DFT (r2SCAN) run on cubic WRu2Zn (Fm-3m, No. 225) finished: formation energy = -0.2 eV per atom
DFT-PBE run on rhombohedral Be2BO2N (R3m, No. 160) finished: formation energy = -2.1 eV per atom
DFT (r2SCAN) run on tetragonal MgFe4As2 (P4_2/mnm, No. 136) finished: formation energy = -0.1 eV per atom
DFT-PBE run on LiY2Sn2 (P4/mbm) finished: formation energy = -0.6 eV per atom
DFT-PBE run on hexagonal Li2FeN (P6/mmm, No. 191) finished: formation energy = -0.3 eV per atom
r2SCAN+rVV10 run on tetragonal CsCrBr2Cl (P4/mmm, No. 123) finished: formation energy = -1.6 eV per atom
DFT (r2SCAN) run on tetragonal NiSb2O4 (P4_2/mbc, No. 135) finished: formation energy = -1.4 eV per atom
DFT (r2SCAN) run on tetragonal HgFeS2 (I-42d, No. 122) finished: formation energy = -0.3 eV per atom
HSEsol run on monoclinic Nb2S9 (C2, No. 5) finished: formation energy = -0.6 eV per atom
DFT-PBE run on tetragonal Cs4PtGe4 (I-4, No. 82) finished: formation energy = -0.3 eV per atom
DFT (r2SCAN) run on tetragonal SrSnN2 (I-42d, No. 122) finished: formation energy = -0.5 eV per atom
DFT (r2SCAN) run on spinel MgCo2O4 finished: formation energy = -1.8 eV per atom
rev-vdW-DF2 run on monoclinic Si3I6Cl2 (C2, No. 5) finished: formation energy = -0.4 eV per atom
DFT (r2SCAN) run on hexagonal Li4Cu6PS5 (P-6m2, No. 187) finished: formation energy = -0.6 eV per atom
DFT (r2SCAN) run on Er2HgSb2 (P4/nmm), no spin finished: formation energy = -1.0 eV per atom
DFT (r2SCAN) run on orthorhombic Rh4CuAl3 (Pmmm, No. 47) finished: formation energy = -0.9 eV per atom
DFT-PBE run on B2O3 (C2), no spin finished: formation energy = -2.4 eV per atom [experiment: B2O3 (amorphous, vitreous): formation enthalpy = -1254.5 kJ/mol (298 K)]
DFT (r2SCAN) run on SrIrZn2 (Cmcm), no spin finished: formation energy = -0.4 eV per atom
DFT-PBE run on rhombohedral RbTmO2 (R-3m, No. 166) finished: formation energy = -2.7 eV per atom
DFT (r2SCAN) run on KPbNbTcO6 (P4/nmm) finished: formation energy = -2.1 eV per atom
DFT (r2SCAN) run on tetragonal VMoAl6 (P4/mmm, No. 123), no spin finished: formation energy = -0.3 eV per atom
hybrid DFT (HSE06) run on Ba6Ho3AlO12 (P2/c) finished: formation energy = -3.0 eV per atom
DFT (r2SCAN) run on tetragonal Gd2Rh2Pd2P3 (I-4m2, No. 119) finished: formation energy = -1.2 eV per atom
r2SCAN+rVV10 run on monoclinic Lu3YTe6 (C2/m, No. 12) finished: formation energy = -1.5 eV per atom
DFT (r2SCAN) run on trigonal BaTiO3 (P-3m1, No. 164) finished: formation energy = -3.4 eV per atom [experiment: BaTiO3 (P4mm): formation enthalpy = -1659.8 kJ/mol (298 K)]
r2SCAN+rVV10 run on monoclinic RbBi2F7 (Cm, No. 8) finished: formation energy = -2.7 eV per atom
r2SCANh run on monoclinic K3ZnPH2 (Cm, No. 8) finished: formation energy = -0.4 eV per atom
DFT (r2SCAN) run on tetragonal La2Pd3P4 (P-4m2, No. 115) finished: formation energy = -1.1 eV per atom
DFT (r2SCAN) run on MnIn2GaO6 (P-6m2) finished: formation energy = -2.0 eV per atom
r2SCAN+rVV10 run on LuCl3 (P63/m), no spin finished: formation energy = -2.6 eV per atom [experiment: LuCl3 (C2/m): formation enthalpy = -226 kcal/mol (298 K, critical evaluation of experiments)]
hybrid DFT (HSE06) run on monoclinic Li3TaS4 (P2/c, No. 13) finished: formation energy = -1.3 eV per atom
DFT-PBE run on orthorhombic K2AgVSe4 (Fddd, No. 70) finished: formation energy = -0.8 eV per atom